Computed values

Calculations on Y<sub>3</sub>CuAl<sub>3</sub>Sn<sub>2</sub> (No. 189) with r2SCAN meta-GGA yield a 4d orbital population per Y atom (occupied states) of 2.2, a DOS-weighted average of E − E<sub>F</sub> over occupied Y 4d states of -2.32 eV, a 3d orbital population per Cu atom (occupied states) of 9.7, a DOS-weighted average of E − E<sub>F</sub> over occupied Cu 3d states of -3.75 eV, a 3p orbital population per Al atom (occupied states) of 2.3 and a DOS-weighted average of E − E<sub>F</sub> over occupied Al 3p states of -3.31 eV. Calculations on TlUSeS2 (Pmmn) with r2SCAN+rVV10 yield a mean atoms-in-molecules (AIM) charge on Tl of 0.59 e, a mean atoms-in-molecules (AIM) charge on U of 2.12 e, a mean atoms-in-molecules (AIM) charge on Se of -0.77 e and a mean atoms-in-molecules (AIM) charge on S of -0.97 e. Calculations on Sr2MgTaO6 (Fm-3m) with r2SCAN meta-GGA yield a highest nuclear quadrupole resonance frequency of oxygen of 0.622 MHz. With r2SCAN meta-GGA, we obtain for SrRu2Ga2C (P4/mmm) a strontium electric field gradient (V<sub>zz</sub>) of -4.18 ×10²¹ V/m², a Sr-site field-gradient asymmetry parameter of 0.00, a Sr quadrupolar coupling constant C<sub>Q</sub> (absolute value) of 30.9 MHz, a highest nuclear quadrupole resonance frequency of strontium of 5.14 MHz, a ruthenium electric field gradient (V<sub>zz</sub>) of -4.72 ×10²¹ V/m² and a Ru-site field-gradient asymmetry parameter of 0.70. Calculations on Ra<sub>2</sub>CuPoO<sub>6</sub> (No. 139) with r2SCAN meta-GGA yield a nearest-neighbour Cu–O distance of 1.98 Å, a nearest-neighbour Po–O distance of 2.04 Å and a nearest-neighbour Ra–O distance of 2.89 Å. Calculations on Ba(O2)F3 (P-1) with r2SCAN+rVV10 yield a formation energy of -2.10 eV per atom. Calculations on Y<sub>2</sub>Pt<sub>3</sub>Al<sub>4</sub>Ge (No. 115) with r2SCAN meta-GGA yield an ε<sub>1</sub> at 633 nm of -4.9 and an imaginary part of the dielectric constant at a wavelength of 633 nm of 17. Calculations on Zr<sub>6</sub>PtP<sub>2</sub> (No. 189) with r2SCAN meta-GGA yield a modulus of rigidity of 72.3 GPa, an E of 185 GPa, a Poisson coefficient of 0.28, a density of 7.64 g/cm3, a bulk modulus B of 139 GPa and a universal anisotropy of 0.09. Calculations on Ca<sub>4</sub>O(PO<sub>4</sub>)<sub>2</sub> (No. 4) with HSE06 hybrid DFT yield a theoretical energy band gap of 6.19 eV. Calculations on Y<sub>2</sub>RhPtGa<sub>4</sub> (No. 38) with r2SCAN meta-GGA yield an imaginary part of the interband dielectric function at 0.5 eV of 37, an imaginary part of the interband dielectric function at 0.75 eV of 28, an imaginary part of the interband dielectric function at 1 eV of 21, an imaginary part of the interband dielectric function at 1.25 eV of 16, an imaginary part of the interband dielectric function at 1.5 eV of 20 and an imaginary part of the interband dielectric function at 2 eV of 20. Calculations on Ca<sub>11</sub>Fe<sub>2</sub>N<sub>10</sub> (No. 8) with r2SCAN meta-GGA yield a conduction-band density-of-states effective mass of 2.5 m₀, an effective density of states in the conduction band at 300 K of 1e+20 cm^-3, an energy distance to the next-lowest conduction band with the same spin orientation of 0.17 eV, an energy separation to the opposite-spin conduction band minimum of 0.05 eV, an effective mass (holes) of 2.8 m₀ and a hole density-of-states effective mass of 2.1 m₀. Calculations on Hf<sub>3</sub>Fe<sub>2</sub>Ru (No. 123) with r2SCAN meta-GGA yield a reflectivity (450 nm) of 51 %, a reflectivity (550 nm) of 47 %, a reflectivity (633 nm) of 48 % and a reflectivity (650 nm) of 48 %. Calculations on Ca2AgRh3O8 (R3m) with r2SCAN meta-GGA yield a volume per atom of 12.9 Å³/atom. With r2SCAN meta-GGA, we obtain for Na3CrRh2Se6 (C2/m) an asymptotic Curie temperature of -8.6 K. With r2SCAN meta-GGA, we obtain for Ba2RhPd3As4 (P-4m2) a bulk resistivity times mean free path along the axis where the product is largest of 130 ×10⁻¹⁶ Ω m². Calculations on La<sub>6</sub>Pd<sub>2</sub>Al (No. 71) with r2SCAN meta-GGA yield a mean atoms-in-molecules (AIM) charge on La of 0.84 e, a mean atoms-in-molecules (AIM) charge on Pd of -1.70 e and a mean atoms-in-molecules (AIM) charge on Al of -1.62 e.